Simulation summary

crystal	system	method	remark	result
O interstitial in amorphous Ga-Zn-O (Ga:Zn = 5:1)	at a site where it rests at charge 0 as a peroxide ion, with O bonded to Ga at 1.89 Å, and O bonded to Ga at 1.93 Å, Ga at 1.96 Å	DD-PBE0	a learned potential made the glass; not checked against measurements, and a related check on crystals missed; a single hole may be bound too weakly; one site in one model	effective correlation energy U -1.16 eV
N on O's site in amorphous In-Zn oxide (In:Zn = 1:5)	mean over 4 sites with 4 Zn around the replaced O	HSE06	a learned potential made the glass; not checked against measurements, and a related check on crystals missed; a single hole may be bound too weakly	effective correlation energy U -0.32 eV
O_i in a-In-Ga-Zn-O (In:Ga:Zn = 1:2:1)	settles as a peroxide anion when the defect charge is 0, O coordination 1.97 Å (Ga) and 2.06 Å (Zn), partner O coordination 2.15 and 2.16 Å (both In)	HSE06 (relaxed in HSE06)	a learned potential made the glass; not checked against measurements, and a related check on crystals missed; one site in one model	effective correlation energy U -1.37 eV
H atom in an interstitial position near the boundary between monoclinic HfO2(001) and amorphous SiO2	2.3 Å from interface 2 on the monoclinic HfO2 side, bound to 1 O in charge state +1 and 2 Hf in charge state -1	TASK	one site in one model; its depth differs with its charge; the same calculation in HSE06 missed its lab check	effective correlation energy U (charge 0) -4.47 eV
an N vacancy near the interface of Si2N2O on Si(001)	0.7 Å into the amorphous Si2N2O from interface 2, at a site bonded to 3 Si	r2SCAN	one site in one model; the defect moves or rebonds away from this site; the same calculation in HSE06 missed its lab check	effective correlation energy U (charge 0) -0.14 eV
interstitial H near the interface of amorphous HfO2 on amorphous InGaZn4O7	6.4 Å into the amorphous InGaZn4O7 from interface 2, bonded to 1 O at charge +1, bonded to 1 Ga at charge -1	r2SCAN	one site in one model; the same calculation in HSE06 missed its lab check	effective correlation energy U (charge 0) -3.48 eV
O vacancy near the interface of orthorhombic Hf0.5Zr0.5O2(100) on amorphous SiO2	interface 1, depth 0.6 Å into a-SiO2, CN(Hf) = 1, CN(Si) = 1	r2SCAN	one site in one model; includes a wider rearrangement of the stack; not converged with the cell's size; the same calculation in HSE06 missed its lab check	effective correlation energy U (charge +1) -2.55 eV
O_i in amorphous InGaZnO4 with a low mass density of 5.24 g/cm³	peroxo site, q = 0 geometry: d(O–Ga) = 1.94 and 1.97 Å, d(O′–Zn) = 1.97 Å, d(O′–In) = 2.34 Å	HISS	a learned potential made the glass; not checked against measurements, and a related check on crystals missed; a single hole may be bound too weakly; one site in one model; includes a lasting rearrangement of the glass	effective correlation energy U -0.12 eV
(O2)_i in amorphous In–Ga–Zn–O (In:Ga:Zn = 2:1:3)	at a site beside a void where it rests at charge 0 as a triplet O2 molecule, with O bonded to Zn at 2.32 Å, and O bonded to Zn at 2.35 Å	r2SCAN	a learned potential made the glass; not checked against measurements, and a related check on crystals missed; one site in one model; includes a lasting rearrangement of the glass	effective correlation energy U -0.19 eV
C vacancy near the interface of SiO2 on 4H-SiC(1-100)	in 4H-SiC, 5.6 Å from interface 1, site coordinated by 4 Si	HISS	one site in one model; the same calculation in HSE06 missed its lab check	effective correlation energy U (charge +1) 0.25 eV; effective correlation energy U (charge 0) 0.99 eV
interstitial O in amorphous In-Zn oxide (In:Zn = 2:1)	at a site where it rests at charge 0 as a peroxide ion, with O bonded to In at 2.22 Å, In at 2.25 Å, and O bonded to In at 2.22 Å, In at 2.31 Å, Zn at 2.40 Å	HISS	a learned potential made the glass; not checked against measurements, and a related check on crystals missed; a single hole may be bound too weakly; one site in one model	effective correlation energy U -1.06 eV
O interstitial near the amorphous HfO2/amorphous InGaZnO4 interface	z = 3.9 Å into a-HfO2 (z = 0 at interface 1), bonding neighbors: q = +2, 3 Hf + 1 O, and q = -2, 3 Hf	HSE06	one site in one model; not converged with the cell's size; this method missed its lab check	effective correlation energy U (charge +1) 0.78 eV; effective correlation energy U (charge 0) 0.86 eV